Simulation summary

BaGe2Ru2 in Fddd, orthorhombic, (010) slab, Ge termination above BaRu2
functional: r²SCAN
tensile surface stress averaged over directions: 1.5 N/m

FeB-type CuEu, (001) slab, Eu termination above Cu
functional: r²SCAN
tensile surface stress averaged over directions: 0.2 N/m

Sr2Sb2O5 in Pnma, (100) surface, ending in O over 2 Sb
functional: r²SCAN
tensile surface stress averaged over directions: 0.3 N/m

C7H9Cl4Hg2NO in P-1, triclinic, (-111) slab, H termination above H and H
functional: r2SCAN+rVV10
tensile surface stress averaged over directions: 0.1 N/m

BaAuScTe3 in P21/m, (001) surface, ending in Te over Te and Sc
functional: r2SCAN+rVV10
tensile surface stress averaged over directions: 1.0 N/m

AuClTe2 in Cmcm, orthorhombic, (001) slab, Te termination above AuCl
functional: r2SCAN+rVV10
tensile surface stress averaged over directions: -0.6 N/m

Hf2SnY in Cmcm, orthorhombic, (010) slab, Y termination above Sn
functional: r²SCAN
tensile surface stress averaged over directions: 0.9 N/m

K3NbS4 in Pnma, orthorhombic, (001) slab, S termination above 2 K
functional: r2SCAN+rVV10
tensile surface stress averaged over directions: 0.3 N/m

L21 AlCo2Ta, (110) slab, AlCo2Ta termination above AlCo2Ta
functional: r²SCAN
tensile surface stress averaged over directions: 3.6 N/m

AgTaO3 in P4/mbm, (101) surface, ending in O over AgTaO
functional: r²SCAN
tensile surface stress averaged over directions: -0.5 N/m

HfZr4C5 in I4/mmm, (001) surface, ending in ZrC over ZrC and HfC
functional: r²SCAN
tensile surface stress averaged over directions: 2.8 N/m

MgPdSm in P-62m, hexagonal, (10-10) slab, Sm termination above Pd
functional: r²SCAN
tensile surface stress averaged over directions: 0.4 N/m

Ag2O3Si in P212121, orthorhombic, (011) slab, half a layer of Ag termination above Ag
functional: r²SCAN
tensile surface stress averaged over directions: -0.7 N/m

PtPu in Cmcm, orthorhombic, (010) slab, Pu termination above Pt
functional: r²SCAN
tensile surface stress averaged over directions: 1.7 N/m

C20H44Li2N4 in P-1, (10-1) surface, ending in H (out of C2H3) over H, H, CH, H, H, C2H2 (out of C2H3) and H
functional: r2SCAN+rVV10
tensile surface stress averaged over directions: 0.1 N/m

Al12CoMn in Amm2, orthorhombic, (010) slab, 4 Al termination above MnCoAl4
functional: r²SCAN
tensile surface stress averaged over directions: 1.4 N/m